Computed values

Calculations on ZrPd₆Sb in P4/mmm with r²SCAN yield a reflectivity for light of wavelength 450 nm of 59 %, a reflectivity for light of wavelength 550 nm of 58 %, a reflectivity for light of wavelength 633 nm of 54 % and a reflectivity for light of wavelength 650 nm of 54 %.
Calculations on Ba3Au9Sn2 in Immm with r²SCAN yield a reflectivity for light of wavelength 450 nm of 54 %, a reflectivity for light of wavelength 550 nm of 63 %, a reflectivity for light of wavelength 633 nm of 62 % and a reflectivity for light of wavelength 650 nm of 62 %.
With r²SCAN, we obtain for YbAu₂In₄ in P2₁/m a reflectivity for light of wavelength 450 nm of 64 %, a reflectivity for light of wavelength 550 nm of 65 %, a reflectivity for light of wavelength 633 nm of 65 % and a reflectivity for light of wavelength 650 nm of 64 %.
Calculations on V₆Au in R3̄ with r²SCAN yield a reflectivity for light of wavelength 450 nm of 55 %, a reflectivity for light of wavelength 550 nm of 57 %, a reflectivity for light of wavelength 633 nm of 59 % and a reflectivity for light of wavelength 650 nm of 60 %.
With r²SCAN, we obtain for SrIrAl₉ in P6₃/mmc a reflectivity for light of wavelength 450 nm of 64 %, a reflectivity for light of wavelength 550 nm of 62 %, a reflectivity for light of wavelength 633 nm of 62 % and a reflectivity for light of wavelength 650 nm of 62 %.
Calculations on SrMg₂Ag in Cmcm with r²SCAN yield a reflectivity for light of wavelength 450 nm of 75 %, a reflectivity for light of wavelength 550 nm of 64 %, a reflectivity for light of wavelength 633 nm of 57 % and a reflectivity for light of wavelength 650 nm of 57 %.
Calculations on Cu₂ZnMnS₄ in I4̄2m with r²SCAN yield a reflectivity for light of wavelength 450 nm of 22 %, a reflectivity for light of wavelength 550 nm of 12 %, a reflectivity for light of wavelength 633 nm of 4 % and a reflectivity for light of wavelength 650 nm of 3 %.
With r²SCAN, we obtain for Nb₃Pt₄Al₂ in C2/m a reflectivity for light of wavelength 450 nm of 60 %, a reflectivity for light of wavelength 550 nm of 59 %, a reflectivity for light of wavelength 633 nm of 61 % and a reflectivity for light of wavelength 650 nm of 62 %.
With r²SCAN, we obtain for CrRuRhSi in F4̄3m a reflectivity for light of wavelength 450 nm of 52 %, a reflectivity for light of wavelength 550 nm of 54 %, a reflectivity for light of wavelength 633 nm of 55 % and a reflectivity for light of wavelength 650 nm of 55 %.
Calculations on Ba₂Pt₃Sn₄Ge in P4̄m2 with r²SCAN yield a reflectivity for light of wavelength 450 nm of 45 %, a reflectivity for light of wavelength 550 nm of 55 %, a reflectivity for light of wavelength 633 nm of 58 % and a reflectivity for light of wavelength 650 nm of 58 %.
Calculations on Dy₂Cu₁₂Ga₅ in R3̄m with r²SCAN yield a reflectivity for light of wavelength 450 nm of 51 %, a reflectivity for light of wavelength 550 nm of 57 %, a reflectivity for light of wavelength 633 nm of 67 % and a reflectivity for light of wavelength 650 nm of 69 %.
With r²SCAN+rVV10, we obtain for La6GeP2S3 in C2/m a reflectivity for light of wavelength 450 nm of 29 %, a reflectivity for light of wavelength 550 nm of 23 %, a reflectivity for light of wavelength 633 nm of 22 % and a reflectivity for light of wavelength 650 nm of 22 %.